DFT results

| Compound | System | Functional | Remark | Stable charge across the gap of amorphous InGaZnO4 [e] |
|---|---|---|---|---|
| defect complex of an oxygen vacancy and an added hydrogen atom near the a-HfO2/a-InGaZnO4 heterointerface | within non-crystalline InGaZnO4, 6.3 Å from interface no. 1 | r²SCAN | one site in one model; shallow levels aren't counted; the passivant doesn't stay bonded at the defect; includes a wider rearrangement of the stack; its depth differs with its charge | 3 |